1. post-reaction complex of the abstraction WCl5 + SiH3 → WCl4 + SiH3Cl in the gas phase, triplet electronic state: ωB97X-D3(BJ) W–Cl separation for the bond that undergoes scission in the reaction 2.65 Å, W-Cl Mayer bond order (bond broken by the reaction) 0.32, Si-Cl bond distance (bond that forms during the reaction) 2.10 Å, Si-Cl Mayer bond order (bond formed by the reaction) 0.95
2. first-order saddle point on the gas-phase protolysis pathway from WCl6 + HI to WCl5I + HCl, via the spin-singlet route: ωB97X-D3(BJ) r_W–Cl (breaking bond) 2.56 Å, order of the breaking tungsten-chlorine bond from Mayer analysis 0.69, r_H–I (breaking bond) 1.73 Å, order of the breaking hydrogen-iodine bond from Mayer analysis 0.68, forming W–I bond length 2.89 Å, Mayer bond order (MBO) of the W–I bond being formed 0.68
3. the gas-phase protolysis WH2Cp2 + HCl → WHCp2Cl + H2: ωB97X-D3(BJ) r(W–Cl) for the bond formed in the first product 2.45 Å, W-Cl Mayer BO (bond formed, product 1) 0.83, first product's Hirshfeld charge on tungsten 0.27 e, distance between the two newly bonded H atoms in the second product 0.76 Å, MBO(H–H) for the new bond in product 2 1.00
4. first-order saddle point on the gas-phase potential energy surface for WCl5 + SiH(NH2)3 → WHCl4 + SiCl(NH2)3, doublet path; second reactant: a molecular model of a hydride on nitride; surface modeled: silicon nitride: ωB97X-D3(BJ) (remark: another of the model's groups binds in the highest saddle, which may lie too low) r_W–Cl (breaking bond) 2.51 Å, order of the breaking tungsten-chlorine bond from Mayer analysis 0.60, r_Si–H (breaking bond) 1.63 Å, order of the breaking silicon-hydrogen bond from Mayer analysis 0.47, forming W–H bond length 1.82 Å, Mayer bond order (MBO) of the W–H bond being formed 0.44
5. product adduct in the gas-phase ligand-exchange reaction of WCl5 with SiH(CH3)3 to give WHCl4 and SiCl(CH3)3, doublet state: ωB97X-D3(BJ) W–Cl separation for the bond that undergoes scission in the reaction 2.67 Å, W-Cl Mayer bond order (bond broken by the reaction) 0.35, Si–H separation for the bond that undergoes scission in the reaction 2.78 Å, Si-H Mayer bond order (bond broken by the reaction) 0.00, W-H bond distance (bond that forms during the reaction) 1.68 Å, W-H Mayer bond order (bond formed by the reaction) 0.91
6. the transition state of the gas-phase reaction WCl5 + Si(OH)(OSiH3)3 → W(OSi(OSiH3)3)Cl4 + HCl, doublet path; second reactant: a molecular model of a lone silanol; surface modeled: silica: ωB97X-D3(BJ) r_W–Cl (breaking bond) 2.60 Å, order of the breaking tungsten-chlorine bond from Mayer analysis 0.52, r_H–O (breaking bond) 1.29 Å, order of the breaking hydrogen-oxygen bond from Mayer analysis 0.30, forming W–O bond length 1.97 Å, Mayer bond order (MBO) of the W–O bond being formed 0.76
7. product adduct in the gas-phase ligand-exchange reaction of WO2Cl2 with Si2H6 to give WH(O)2Cl and SiH3SiH2Cl, calculated as a singlet: ωB97X-D3(BJ) W–Cl separation for the bond that undergoes scission in the reaction 2.88 Å, W-Cl Mayer bond order (bond broken by the reaction) 0.23, Si–H separation for the bond that undergoes scission in the reaction 3.94 Å, Si-H Mayer bond order (bond broken by the reaction) 0.00, W-H bond distance (bond that forms during the reaction) 1.71 Å, W-H Mayer bond order (bond formed by the reaction) 0.97
8. the gas-phase reaction WCl5 + cyclo[NHSiH2NHSiH2] → W(cyclo[NSiH2NHSiH2])Cl4 + HCl, second reactant: a molecular model of a silazane ring of two Si; surface modeled: silicon nitride: ωB97X-D3(BJ) length of the first reactant's tungsten–chlorine bond undergoing reaction 2.30 Å, Mayer bond order in reactant 1 of the W–Cl bond involved in the reaction 1.10, atomic charge of W in the first reactant from Hirshfeld population analysis 0.51 e
9. gas-phase ligand-exchange reaction WCl5 + SiH3N(CH3)2 → W(N(CH3)2)Cl4 + SiH3Cl: ωB97X-D3(BJ) length of the first reactant's tungsten–chlorine bond undergoing reaction 2.30 Å, Mayer bond order in reactant 1 of the W–Cl bond involved in the reaction 1.10, atomic charge of W in the first reactant from Hirshfeld population analysis 0.51 e, second reactant's reacting Si–N bond length 1.72 Å, Si–N Mayer bond order in the second reactant (reacting bond) 1.11, Hirshfeld charge on Si in the second reactant 0.34 e
10. the transition state of the gas-phase ligand exchange WOCl4 + Al(CH3)3 → WO(CH3)Cl3 + Al(CH3)2Cl, singlet path, step 2 of 2: ωB97X-D3(BJ) W–Cl separation for the bond that undergoes scission in the reaction 2.87 Å, W-Cl Mayer bond order (bond broken by the reaction) 0.29, Al–C separation for the bond that undergoes scission in the reaction 2.45 Å, Al-C Mayer bond order (bond broken by the reaction) 0.23, W-C bond distance (bond that forms during the reaction) 2.23 Å, W-C Mayer bond order (bond formed by the reaction) 0.88
11. WO2Cl2 + CH3OH → WO2(CH3O)Cl + HCl (gas-phase protonolysis): ωB97X-D3(BJ) length of the first reactant's tungsten–chlorine bond undergoing reaction 2.25 Å, Mayer bond order in reactant 1 of the W–Cl bond involved in the reaction 1.09, atomic charge of W in the first reactant from Hirshfeld population analysis 0.78 e, second reactant's reacting H–O bond length 0.96 Å, H–O Mayer bond order in the second reactant (reacting bond) 0.98
12. first-order saddle point on the gas-phase protolysis pathway from WOCl4 + H2O2 to WO(OOH)Cl3 + HCl, via the spin-singlet route: ωB97X-D3(BJ) r_W–Cl (breaking bond) 2.75 Å, order of the breaking tungsten-chlorine bond from Mayer analysis 0.45, r_H–O (breaking bond) 1.29 Å, order of the breaking hydrogen-oxygen bond from Mayer analysis 0.34, forming W–O bond length 2.05 Å, Mayer bond order (MBO) of the W–O bond being formed 0.76
13. gaseous WCl2(NMe2)4: PBE0-D3(BJ) W-Cl bond length (central atom to ligand) 2.424 Å, shortest centre–ligand W–N bond length 1.965 Å, longest tungsten-nitrogen distance from centre to ligand 1.982 Å, IAO charge on the central W 1.54 e, Bader charge of the central W atom 2.67 e
14. gaseous WCl6, name: tungsten hexachloride: ωB97X-D3(BJ) center-to-ligand W-Cl separation 2.275 Å, θ_min(Cl–W–Cl) 90 deg, maximum Cl-W-Cl angle 180 deg